First-principles data

orthorhombic N5Rb in Pmmn
functional: r2SCAN+rVV10
field gradient Vzz (Rb): 6.32 ×10²¹ V/m²
field gradient's asymmetry (Rb): 0.06
quadrupole coupling size (Rb): 20.4 MHz
highest NQR line (Rb): 10.2 MHz

hexagonal Ti-Fe-Ir compound Ti2Fe3Ir in P63/mmc
functional: r²SCAN
field gradient Vzz (Ti): 0.45 ×10²¹ V/m²
field gradient's asymmetry (Ti): 0.00
quadrupole coupling size (Ti): 2.70 MHz
highest NQR line (Ti): 0.579 MHz
field gradient Vzz (Fe): -5.14 ×10²¹ V/m²
field gradient's asymmetry (Fe): 0.85

monoclinic rubidium potassium indium oxide Rb4K2In2O5 in C2/m
functional: r²SCAN
field gradient Vzz (K): 2.30 ×10²¹ V/m²
field gradient's asymmetry (K): 0.62
quadrupole coupling size (K): 3.36 MHz
highest NQR line (K): 1.78 MHz
field gradient Vzz (In): 10.8 ×10²¹ V/m²
field gradient's asymmetry (In): 0.42

tetragonal cadmium gallium aluminum sulfide CdGaAlS4 in I-4
functional: r²SCAN
field gradient Vzz (Al): 0.43 ×10²¹ V/m²
field gradient's asymmetry (Al): 0.00
quadrupole coupling size (Al): 1.52 MHz
highest NQR line (Al): 0.456 MHz
field gradient Vzz (S): -8.10 ×10²¹ V/m²
field gradient's asymmetry (S): 0.77

orthorhombic Sr-Ir-Pd-Ga compound Sr2IrPdGa4 in Amm2
functional: r²SCAN
field gradient Vzz (Pd): 6.94 ×10²¹ V/m²
field gradient's asymmetry (Pd): 0.24
quadrupole coupling size (Pd): 111 MHz
highest NQR line (Pd): 32.9 MHz

tetragonal barium palladium zinc arsenide Ba2Pd4ZnAs3 in P-4m2
functional: r²SCAN
field gradient Vzz (Ba): 2.18 ×10²¹ V/m²
field gradient's asymmetry (Ba): 0.27
quadrupole coupling size (Ba): 12.4 MHz
highest NQR line (Ba): 6.28 MHz
field gradient Vzz (Zn): 3.87 ×10²¹ V/m²
field gradient's asymmetry (Zn): 0.00

tetragonal lithium uranium chloride LiUCl4 in I41/a
functional: r2SCAN+U
field gradient Vzz (Li): 0.069 ×10²¹ V/m²
field gradient's asymmetry (Li): 0.00
quadrupole coupling size (Li): 0.066 MHz
highest NQR line (Li): 0.033 MHz
field gradient Vzz (Cl): -5.36 ×10²¹ V/m²
field gradient's asymmetry (Cl): 0.28

orthorhombic La-Ag-In compound LaAgIn6 in Cmmm
functional: r²SCAN
field gradient Vzz (La): 2.63 ×10²¹ V/m²
field gradient's asymmetry (La): 0.46
quadrupole coupling size (La): 13.1 MHz
highest NQR line (La): 2.75 MHz
field gradient Vzz (Ag): 7.31 ×10²¹ V/m²
field gradient's asymmetry (Ag): 0.02

monoclinic sodium bismuth copper bromide NaBiCuBr5 in C2/c
functional: r2SCAN+rVV10
field gradient Vzz (Na): 0.79 ×10²¹ V/m²
field gradient's asymmetry (Na): 0.91
quadrupole coupling size (Na): 1.98 MHz
highest NQR line (Na): 1.12 MHz
field gradient Vzz (Bi): 15.7 ×10²¹ V/m²
field gradient's asymmetry (Bi): 0.37

rhombohedral lithium niobium bromide LiNbBr6 in R-3
functional: r2SCAN+rVV10
field gradient Vzz (Li): -0.012 ×10²¹ V/m²
field gradient's asymmetry (Li): 0.00
quadrupole coupling size (Li): 0.012 MHz
highest NQR line (Li): 0.006 MHz
field gradient Vzz (Nb): -0.26 ×10²¹ V/m²
field gradient's asymmetry (Nb): 0.00

orthorhombic Yb-Pd-Zn compound YbPdZn in Pnma
functional: r²SCAN
field gradient Vzz (Pd): 6.50 ×10²¹ V/m²
field gradient's asymmetry (Pd): 0.79
quadrupole coupling size (Pd): 104 MHz
highest NQR line (Pd): 28.4 MHz
field gradient Vzz (Zn): -2.25 ×10²¹ V/m²
field gradient's asymmetry (Zn): 0.89

monoclinic Sc-Hf-Fe-Al compound ScHfFe2Al4 in Pm
functional: r²SCAN
field gradient Vzz (Sc): -2.40 ×10²¹ V/m²
field gradient's asymmetry (Sc): 0.08
quadrupole coupling size (Sc): 12.8 MHz
highest NQR line (Sc): 2.73 MHz
field gradient Vzz (Hf): -17.9 ×10²¹ V/m²
field gradient's asymmetry (Hf): 0.02

InSnSbSe in R3m
functional: r2SCAN+rVV10
field gradient Vzz (In): 3.84 ×10²¹ V/m²
field gradient's asymmetry (In): 0.00
quadrupole coupling size (In): 71.6 MHz
highest NQR line (In): 11.9 MHz
field gradient Vzz (Sn): -18.7 ×10²¹ V/m²
field gradient's asymmetry (Sn): 0.00

tetragonal Mn-Pt-In compound MnPt6In in P4/mmm
functional: r²SCAN
field gradient Vzz (Mn): -0.42 ×10²¹ V/m²
field gradient's asymmetry (Mn): 0.00
quadrupole coupling size (Mn): 3.38 MHz
highest NQR line (Mn): 1.01 MHz
field gradient Vzz (In): 1.06 ×10²¹ V/m²
field gradient's asymmetry (In): 0.00

K4PtP2S8 in P-1
functional: r2SCAN+rVV10
field gradient Vzz (P): 2.67 ×10²¹ V/m²
field gradient's asymmetry (P): 0.85

C16H19NO in P-1
functional: r2SCAN+rVV10
field gradient Vzz (O): -14.9 ×10²¹ V/m²
field gradient's asymmetry (O): 0.31
quadrupole coupling size (O): 9.25 MHz
highest NQR line (O): 2.72 MHz
field gradient Vzz (N): -7.41 ×10²¹ V/m²
field gradient's asymmetry (N): 0.32

tetragonal yttrium nickel arsenide YNi2As2 in I4/mmm
functional: r²SCAN
field gradient Vzz (As): 14.9 ×10²¹ V/m²
field gradient's asymmetry (As): 0.00
quadrupole coupling size (As): 112 MHz
highest NQR line (As): 55.9 MHz

Ni4BiSb12 in Im-3
functional: r²SCAN
field gradient Vzz (Ni): -1.98 ×10²¹ V/m²
field gradient's asymmetry (Ni): 0.00
quadrupole coupling size (Ni): 7.74 MHz
highest NQR line (Ni): 3.87 MHz
field gradient Vzz (Bi): 0.00 ×10²¹ V/m²
field gradient Vzz (Sb): 11.2 ×10²¹ V/m²

LaPd2F8 in C2/m
functional: r²SCAN
field gradient Vzz (La): 8.15 ×10²¹ V/m²
field gradient's asymmetry (La): 0.88
quadrupole coupling size (La): 40.6 MHz
highest NQR line (La): 7.97 MHz

orthorhombic Ba2N3P in Cmce
functional: r²SCAN
field gradient Vzz (P): -6.17 ×10²¹ V/m²
field gradient's asymmetry (P): 0.46

trigonal thallium yttrium plutonium chloride TlYPuCl6 in P-31c
functional: r2SCAN+U
field gradient Vzz (Tl): 0.58 ×10²¹ V/m²
field gradient's asymmetry (Tl): 0.00
field gradient Vzz (Y): 0.054 ×10²¹ V/m²
field gradient's asymmetry (Y): 0.00
field gradient Vzz (Cl): -3.68 ×10²¹ V/m²
field gradient's asymmetry (Cl): 0.61

SnP4O11 in P21/c
functional: r²SCAN
field gradient Vzz (Sn): 7.54 ×10²¹ V/m²
field gradient's asymmetry (Sn): 0.71

rhombohedral MgNiCm2O6 in R-3
functional: r2SCAN+U
field gradient Vzz (Mg): 0.49 ×10²¹ V/m²
field gradient's asymmetry (Mg): 0.00
quadrupole coupling size (Mg): 2.34 MHz
highest NQR line (Mg): 0.701 MHz
field gradient Vzz (Ni): -0.58 ×10²¹ V/m²
field gradient's asymmetry (Ni): 0.00

orthorhombic yttrium palladium phosphide YPdP in Pnma
functional: r²SCAN
field gradient Vzz (Y): 1.95 ×10²¹ V/m²
field gradient's asymmetry (Y): 0.39
field gradient Vzz (P): 5.06 ×10²¹ V/m²
field gradient's asymmetry (P): 0.39